Simulation summary

| Crystal | System | Theory | Remark | Result |
|---|---|---|---|---|
| RuAl(110) (clean surface) | Cl atom (bonded to Mo) of intact adsorbed MoOCl4, coverage 1.00 per nm² | RPBE ΔSCF on r2SCAN+rVV10 geometries | its lab check passed, but had no case like this; at best metastable, as a reacted form is lower; a charge-transfer final state, so the main line may lie higher | binding energy of the Cl 2p3/2 photoemission line (zero at the Fermi level, calibrated using one measured line) 197.81 eV |
| bare Si(100), with buckled dimers (p(2×2)) | Cl atom (bonded to Ga, and to Si of the surface; one of 2 alike) of intact adsorbed GaCl3, coverage 0.85 per nm² | r2SCAN ΔSCF on r2SCAN+rVV10 geometries | its lab check passed, but had no case like this; partly dissociated, with a bond stretched by over 18%; at best metastable, as a reacted form is lower | Cl 2p3/2 core-level binding energy (CLBE, from the surface's pre-adsorption vacuum level, aligned to one measured peak) 204.27 eV |
| clean Cu(111) | Cl atom (bonded to Mo, and to Cu of the surface; one of 2 alike) of intact adsorbed MoCl5, coverage 1.14 per nm² | PBEsol ΔSCF on r2SCAN+rVV10 geometries | its lab check passed, but had no case like this; may include a change of magnetic state | binding energy of the Cl 2p3/2 photoemission line (zero at the Fermi level, calibrated using one measured line) 198.41 eV |
| Al2O3 (amorphous, 7.2 surface OH per nm²) | Cl atom (bonded to Si; Cl-Si 2.06 Å; one of 2 alike) of intact adsorbed SiCl4, coverage 0.90 per nm² | HSE06 ΔSCF on r2SCAN+rVV10 geometries | its lab check passed, but had no case like this; one small patch, and a learned potential made the glass; the surface is metastable, as it has a lower form; a bond of the surface opens | Cl 2p3/2 core-level binding energy (CLBE, from the surface's pre-adsorption vacuum level, aligned to one measured peak) 204.61 eV |